Al (110)/YTaO4 (001) stack, fit 4 / r²SCAN+rVV10 / shortest interfacial contact distance: 1.82 Å / interface dipole: 0.338 eV
Au (111)/SiS2 (010) stack / r²SCAN+rVV10 / shortest interfacial contact distance: 3.03 Å / interface dipole: 0.856 eV
Cu (110)/Cu3AsS4 (010) stack / r²SCAN+rVV10 / shortest interfacial contact distance: 2.20 Å / interface dipole: -0.539 eV
YPd3 (100)/ZnGa2O4 (100) stack / r²SCAN+rVV10 / shortest interfacial contact distance: 2.31 Å / interface dipole: -1.31 eV
Co2FeAl (110)/cubic GaN (110) stack / r²SCAN+rVV10 / shortest interfacial contact distance: 1.95 Å / interface dipole: 0.264 eV
NdSe2 (100)/Cu2ZnSnSe4 (001) stack / r²SCAN+rVV10 / shortest interfacial contact distance: 2.61 Å
Pnma NiSi(001) on P41212 MgAs4(100) / r²SCAN+rVV10 / shortest interfacial contact distance: 2.34 Å / interface dipole: 0.247 eV
ScPt3 (100)/PrOCl (001) stack / r²SCAN+rVV10 / shortest interfacial contact distance: 2.53 Å / interface dipole: 0.0412 eV
SrMg (100)/CsF (100) stack, fit 2 / r²SCAN+rVV10 / shortest interfacial contact distance: 2.00 Å / interface dipole: 3.34 eV
CuAl2 (101)/Ge (100) stack / r²SCAN+rVV10 / shortest interfacial contact distance: 2.28 Å / interface dipole: 0.0205 eV
Ag (111)/KAgO (101) stack / r²SCAN+rVV10 / shortest interfacial contact distance: 2.22 Å / interface dipole: 3.07 eV
PtCoO2 (01-12)/NaScO2 (0001) stack / r²SCAN+rVV10 / shortest interfacial contact distance: 2.36 Å / interface dipole: 2.95 eV